- adsorbed layer of F atoms on Pt(111), cell cross-section 1.29 nm^2: RPBE//rev-vdW-DF2 E_f per adsorbate at 14.8 nm⁻² (average, referenced to F2(g)) -1.37 eV, E_f per adsorbate at 17.1 nm⁻² (average, referenced to F2(g)) -1.03 eV, E_f per adsorbate at 17.9 nm⁻² (average, referenced to F2(g)) -0.92 eV
- NH adsorbate layer on Si-terminated IrSi(011), indexed with b < a < c, cell cross-section 1.57 nm^2: RPBE//rev-vdW-DF2 (remark: not checked against measurements; the surface itself rearranges; at best metastable in rev-vdW-DF2; the thin slab's top layer has slid) mean energy of formation per adsorbate from NH3(g) and H2(g) at 17.8 per nm² 1.32 eV
- adlayer of Cp on Si-terminated C49-TiSi2(021) (axes a < c < b), cell cross-section 1.9 nm^2: RPBE//rev-vdW-DF2 (remark: not checked against measurements) mean energy of formation per adsorbate from CH4(g) and H2(g) at 0.5 per nm² 6.79 eV, mean energy of formation per adsorbate from CH4(g) and H2(g) at 1.1 per nm² 6.80 eV, mean energy of formation per adsorbate from CH4(g) and H2(g) at 1.6 per nm² 6.83 eV, mean energy of formation per adsorbate from CH4(g) and H2(g) at 2.1 per nm² 6.94 eV, mean energy of formation per adsorbate from CH4(g) and H2(g) at 2.6 per nm² 7.07 eV, mean energy of formation per adsorbate from CH4(g) and H2(g) at 3.2 per nm² 6.98 eV
- adlayer of tmm on Ru(10-15), 1.35 nm² cell, tmm: trimethylenemethane: RPBE//rev-vdW-DF2 (remark: lies above a mixture of thinner and denser layers in rev-vdW-DF2) mean energy of formation per adsorbate from CH4(g) and H2(g) at 2.2 per nm² 3.84 eV
- CH3C* adlayer on ε-TaN(10-11) (N termination), cell cross-section 1.12 nm^2: rev-vdW-DF2 (remark: not checked against measurements; the surface itself rearranges; at best metastable in rev-vdW-DF2; a forced packing, past saturation) mean energy of formation per adsorbate from CH4(g) and H2(g) at 12.5 per nm² 2.85 eV
- layer of adsorbed NH on Si-terminated ZrSi2(021) (lattice parameters c < a < b), cell cross-section 0.92 nm^2: rev-vdW-DF2 (remark: not checked against measurements; the surface itself rearranges) mean energy of formation per adsorbate from NH3(g) and H2(g) at 8.7 per nm² -0.62 eV, mean energy of formation per adsorbate from NH3(g) and H2(g) at 10.9 per nm² -0.58 eV, mean energy of formation per adsorbate from NH3(g) and H2(g) at 13.1 per nm² -0.48 eV
- adsorbed SiH layer on Sc/Si-terminated ScSi(010) (lattice constants c < a < b), cell cross-section 1.16 nm^2: r2SCAN+rVV10//rev-vdW-DF2 (remark: not checked against measurements; the program warned about an electronic state) mean energy of formation per adsorbate from SiH4(g) and H2(g) at 12.0 per nm² -0.14 eV, mean energy of formation per adsorbate from SiH4(g) and H2(g) at 13.8 per nm² -0.02 eV
- an adlayer of SiF on Si-terminated CoSi2(111), 1.12 nm² cell: r2SCAN+rVV10//rev-vdW-DF2 (remark: not checked against measurements) ΔE_f per adsorbate at θ = 11.7 nm⁻² (ref. HF(g), SiH4(g), H2(g)) -1.48 eV
- CH on Si-terminated t-MoSi2(112), cell cross-section 1.24 nm^2: r2SCAN+rVV10//rev-vdW-DF2 (remark: not checked against measurements; the surface itself rearranges; at best metastable in rev-vdW-DF2) mean energy of formation per adsorbate from CH4(g) and H2(g) at 11.3 per nm² 1.54 eV
- layer of Me-amd* on Co(0001), 0.85 nm² cell, Me-amd: N,N'-dimethylacetamidinate: RPBE//rev-vdW-DF2 (remark: not checked against measurements) ΔE_f per adsorbate at θ = 1.2 nm⁻² (ref. CH4(g), NH3(g), H2(g)) 5.42 eV, ΔE_f per adsorbate at θ = 2.4 nm⁻² (ref. CH4(g), NH3(g), H2(g)) 5.60 eV, ΔE_f per adsorbate at θ = 3.5 nm⁻² (ref. CH4(g), NH3(g), H2(g)) 6.15 eV
- an adlayer of CH3CH(CH3)O on N/Ti-terminated TiN(100), 1.07 nm² cell: r2SCAN+rVV10//rev-vdW-DF2 (remark: not checked against measurements; the surface itself rearranges; at best metastable in rev-vdW-DF2; a forced packing, past saturation) ΔE_f per adsorbate at θ = 8.4 nm⁻² (ref. CH4(g), H2O(g), H2(g)) 3.67 eV
- surface-bound CH3C on the Al-terminated (001) plane of theta-phase CuAl2, cell cross-section 1.46 nm^2: optB88-vdW//rev-vdW-DF2 (remark: not checked against measurements) mean energy of formation per adsorbate from CH4(g) and H2(g) at 0.7 per nm² 1.39 eV, mean energy of formation per adsorbate from CH4(g) and H2(g) at 2.7 per nm² 1.30 eV
- adlayer of TaCp on Si-terminated TaSi2(10-12), cell cross-section 1.53 nm^2: RPBE//rev-vdW-DF2 (remark: not checked against measurements; the surface itself rearranges; a forced packing, past saturation) E_f per adsorbate at 4.6 nm⁻² (average, referenced to Ta(s), CH4(g) and H2(g)) 6.74 eV, E_f per adsorbate at 5.2 nm⁻² (average, referenced to Ta(s), CH4(g) and H2(g)) 7.53 eV
- adsorbed N atoms on γ-TiAl(110) with Al termination, cell cross-section 1.37 nm^2: optB88-vdW//rev-vdW-DF2 (remark: not checked against measurements; the surface itself rearranges; may be far too high, as forms that rebuild the surface were set aside) E_f per adsorbate at 14.6 nm⁻² (average, referenced to N2(g)) -1.89 eV
- CN adlayer on Si-terminated NbSi2(10-12), cell cross-section 1.53 nm^2: RPBE//rev-vdW-DF2 (remark: not checked against measurements; the surface itself rearranges; may be far too high, as forms that rebuild the surface were set aside) ΔE_f per adsorbate at θ = 12.4 nm⁻² (ref. CH4(g), NH3(g), H2(g)) 3.05 eV
- CHC adlayer/TiSi(210) (Si-terminated, b < c < a), cell cross-section 0.97 nm^2: r2SCAN+rVV10//rev-vdW-DF2 (remark: not checked against measurements; the surface itself rearranges) mean energy of formation per adsorbate from CH4(g) and H2(g) at 6.2 per nm² 3.45 eV, mean energy of formation per adsorbate from CH4(g) and H2(g) at 7.2 per nm² 3.59 eV, mean energy of formation per adsorbate from CH4(g) and H2(g) at 9.2 per nm² 3.79 eV